Simulation summary

an As vacancy near the interface of HfO2 on GaAs(110), 0.9 Å into the GaAs from interface 1, the upper (110) face of GaAs against HfO2, at a site bonded to 3 Ga + 1 Hf by HSE (remark: one site in one model) => total spin magnetisation in charge state -1 0.00 Bohr magnetons, d$_{min}$(Ga–Ga) across the vacancy, q = -1 2.59 Å
H-passivated Ge(111), neutral N atom on Ge's site, 1.25 nm² cell by RPBE//r²SCAN+rVV10 (remark: r2SCAN+rVV10 missed its lab check) => segregation energy E(L1) − E(L8) -1.39 eV, segregation energy from layer 8 to layer 2, negative if favorable -0.45 eV, segregation energy to the third atomic layer, referenced to the eighth layer (negative if favorable) -0.24 eV, energy of segregation from the 8th to the 4th atomic layer (negative when favoured) -0.02 eV, segregation energy from the eighth atomic layer to the top atomic layer, with that site's H gone to the gas as ½ H$_{2}$ (negative if favourable) -1.02 eV
2H-MoSe2 (P63/mmc) with Hf on 4.17% of the Mo sites (6.7×10²⁰ cm⁻³), bulk layered crystal, periodic array of neutral dopants, at the undoped r2SCAN+rVV10 lattice, no spin-orbit coupling by r²SCAN on r²SCAN+rVV10 geometries (remark: not checked against measurements; the sampled k-points may miss some valleys) => Fermi level position below the valence band maximum of the undoped host at the same hole concentration with a jellium background 0.399 eV
amorphous In-Ga-Zn-O (In:Ga:Zn = 2:3:1), Ga atom (bonded to 4 O; 3.98 Å from the defect) at an O vacancy (charge 0; the missing O was bonded to 2 In and 2 Ga; nearest metals Ga at 1.6 Å, In at 2.0 Å, In at 2.2 Å, Ga at 2.2 Å and Zn at 3.5 Å) by r²SCAN (remark: not checked against measurements; a learned potential made the glass; with the core hole its sign may differ) => initial-state gallium 1s core-electron binding energy minus its mean value in the film without defects 0.07 eV, initial-state gallium 1s core-electron binding energy minus that of the same atom without the defect 0.01 eV
a-In-Zn-O (cation ratio In:Zn = 1:1), O atom (of those within 4 Å) whose 1s level changes most at an O vacancy holding one H (charge +1) by HSE06 ΔSCF on r²SCAN geometries (remark: not checked against measurements; a learned potential made the glass; without the cell's charged background, about 0.2 eV higher per unit of positive charge; some sites aren't minima in HSE06; some sites include a lasting rearrangement of the glass) => ΔE$_{B}$(O 1s) relative to the O average in the defect-free film (mean of 21 sites) 0.08 eV, lowest O 1s core-level shift among 21 sites, relative to the mean O 1s binding energy of the defect-free film -0.46 eV, maximum ΔE$_{B}$(O 1s) over 21 sites, referenced to the mean for O in the defect-free film 0.39 eV, mean core-level binding-energy shift ΔE$_{B}$ of O 1s (7 sites bonded to 2 In and 2 Zn, zero at the O average of the defect-free film) 0.06 eV, mean core-level binding-energy shift ΔE$_{B}$ of O 1s (7 sites bonded to 3 In and 1 Zn, zero at the O average of the defect-free film) 0.23 eV, mean core-level binding-energy shift ΔE$_{B}$ of O 1s (3 sites bonded to 1 In and 3 Zn, zero at the O average of the defect-free film) 0.14 eV
amorphous In-Ga-Zn oxide (In:Ga:Zn = 1:1:4), O atom (bonded to 1 In and 3 Zn; 3.11 Å from the defect) at an O vacancy (charge +2; the missing O was bonded to 1 In and 2 Zn; nearest metals Zn at 1.9 Å, Zn at 2.2 Å, Zn at 2.6 Å, In at 3.0 Å and In at 3.4 Å) by r²SCAN (remark: not checked against measurements; a learned potential made the glass; without the cell's charged background, about 0.2 eV higher per unit of positive charge; with the core hole its sign may differ) => initial-state oxygen 1s core-electron binding energy minus its mean value in the film without defects 0.18 eV, initial-state oxygen 1s core-electron binding energy minus that of the same atom without the defect -0.07 eV
rupture of the Si-O bond in Si(OH)$_{3}$-OC(O)CH$_{3}$, a deposited SiO$_{2}$ cluster model, by HF$_{2}$⁻ (aq), 3 further explicit waters, etchant at 1 mol/L, associative path by ωB97M-V/SMD//B3LYP-D4 (remark: this method missed its lab check) => ΔG‡ component at 25 °C from the electronic energy in vacuum -107.4 kJ/mol, continuum solvation correction ΔΔG_solv to the free-energy barrier at 25 °C 62.8 kJ/mol, zero-point vibrational energy (ZPVE) contribution to the Gibbs energy of activation at 25 °C 12.0 kJ/mol, finite-temperature enthalpy correction to the Gibbs free energy barrier (without ZPVE) at 25 °C -1.6 kJ/mol, −TΔS‡ at 25 °C 58.0 kJ/mol
Ta$_{3}$B$_{4}$ [Immm] by r²SCAN (remark: not checked against measurements) => S$_{F}$,open/S$_{F}$,total 81 %, closed electron pocket share of the Fermi surface area 20 %
B(CH$_{3}$)$_{3}$ + N$_{2}$H$_{4}$ → B(CH$_{3}$)$_{2}$(NHNH$_{2}$) + CH$_{4}$ (gas-phase protonolysis) by transition-state theory with Eckart tunneling on CCSD(T)//ωB97X-D3(BJ) (remark: the same calculation in ωB97M-V missed its lab check on rates) => base-10 logarithm of the limiting high-pressure rate constant k$_{∞}$ in cm³ molecule⁻¹ s⁻¹ at 100 °C -26.7, base-10 logarithm of the limiting high-pressure rate constant k$_{∞}$ in cm³ molecule⁻¹ s⁻¹ at 200 °C -24.2, base-10 logarithm of the limiting high-pressure rate constant k$_{∞}$ in cm³ molecule⁻¹ s⁻¹ at 300 °C -22.5, base-10 logarithm of the limiting high-pressure rate constant k$_{∞}$ in cm³ molecule⁻¹ s⁻¹ at 400 °C -21.2
α-cristobalite SiO$_{2}$(101) surface with 4.9 single silanol groups per nm², band of the Si-O stretch of OH bonded to Hf and Si (one mode per cell) at the reacting site after the step O-H* + Hf(NEt2)4 → O-Hf(NEt2)3* + HNEt2, 1.6 nm² cell by r²SCAN+rVV10 (remark: such values missed their lab check in r2SCAN+rVV10; the product may have lower forms) => wave number (harmonic) 875 cm-1, ν̃_harm with H replaced by ²H 874 cm-1
wurtzite aluminium nitride, tantalum replacing aluminum (Ta$_{Al}$), charge +1, 1 unpaired electron, no free-carrier scattering, 1e20 defects/cm³ by PBEsol (partly with r²SCAN force constants) + T-matrix and Boltzmann transport (remark: the same calculation in r2SCAN missed its lab check on dopants that give free carriers; the defect's scattering is probably a little low; leaves out scattering by the defect's spin or reorientation; from a small supercell, whose images affect the defect strongly; the force constants are rough; sensitive to a small gap between the defect's levels) => average rate of phonon scattering by defects at 2 THz 33 ns⁻¹, average rate of phonon scattering by defects at 3 THz 340 ns⁻¹, average rate of phonon scattering by defects at 4 THz 150 ns⁻¹, average rate of phonon scattering by defects at 6 THz 91 ns⁻¹, average rate of phonon scattering by defects at 8 THz 100 ns⁻¹, average rate of phonon scattering by defects at 12 THz 110 ns⁻¹
HCOOH(ads) → COOH(ads) + H(ads) on Ru(0001) with 2.9 nm⁻² of preadsorbed trimethylenemethane, 1.02 nm² cell, tmm: trimethylenemethane by r²SCAN+rVV10//rev-vdW-DF2 (remark: the same calculation in rev-vdW-DF2 missed its lab check on clean surfaces' barriers; the barrier may be far too high, as the top wasn't joined to the reactant; any barrier to entering the layer is left out; no saddle, as the path falls straight to the products) => apparent barrier along the proposed path, referenced to the gas-phase reactant -0.30 eV
zinc-blende cadmium(II) telluride, fluorine replacing tellurium (F$_{Te}$), in its lowest form at each charge by HSE (remark: not checked against measurements) => P$_{min}$ (q = +1, E$_{F}$ at VBM), lowest principal value of the elastic dipole tensor P$_{ij}$ (P > 0 for expansion) -1.5 eV, middle eigenvalue of the elastic dipole tensor, charge state +1, E$_{F}$ at the valence band maximum (positive for lattice expansion) 2.7 eV, highest elastic dipole principal value for the defect with charge +1, Fermi level at the top of the valence band (expansion positive) 3.7 eV
the aqueous cleavage of the Sn-O bond of Sn(OH)3-OSn(OH)3 (a cluster model of SnO2) by H3PO4, 4 further explicit waters, etchant at 1 mol/L, a path on which the metal first binds the new group by ωB97M-V/SMD//B3LYP-D4 (remark: this method missed its lab check; includes the metal's uptake of water; the metal may hold too few waters; forms with a further bridge, which can be much lower, were left out) => relative electronic energy of the pre-reactive complex (separated reactants set to zero) -204.2 kJ/mol, electronic energy of the first transition state (Sn-O bond formation) relative to the separated reactants -169.4 kJ/mol, electronic energy of the pre-cleavage intermediate bearing a new non-water ligand on the metal, referenced to the free reactants -220.1 kJ/mol, relative electronic energy of the product complex (separated reactants set to zero) -188.9 kJ/mol
reaction of Ga(CH$_{3}$)$_{3}$ with Si$_{2}$Cl$_{6}$ to form Ga(SiCl$_{3}$)(CH$_{3}$)$_{2}$ and SiCl$_{3}$CH$_{3}$ in the gas phase by ωB97X-D3(BJ) => entropy of reaction at 298 K and 1 bar 21.0 J/(mol K), zero-point vibrational energy contribution to the heat of reaction 3.4 kJ/mol
wurtzite GaN [P63mc], Mn on Ga's site next to interstitial F, in its lowest form at each charge by DD-r²SCAN (remark: not checked against measurements) => lowest principal value of the force dipole tensor at defect charge q = 0 (positive when it dilates the crystal) 6.0 eV, P$_{2}$ (q = 0), elastic dipole tensor eigenvalue with P$_{1}$ ≤ P$_{2}$ ≤ P$_{3}$ (positive for expansion) 8.2 eV, maximum eigenvalue of the elastic dipole tensor P$_{ij}$ for q = 0 (positive = expansive) 13.1 eV